Calculations on tetragonal Cr2Sc2Ge2C [I4/mmm] with DFT-r2SCAN yield a principal EFG component V_zz at the Sc site of -3.83 ×10²¹ V/m², a η_Q(Sc) of 0.22, an unsigned quadrupole coupling constant (QCC) of Sc of 20.4 MHz, a highest-frequency Sc NQR line of 4.35 MHz, a principal EFG component V_zz at the Cr site of -9.19 ×10²¹ V/m² and a η_Q(Cr) of 0.16.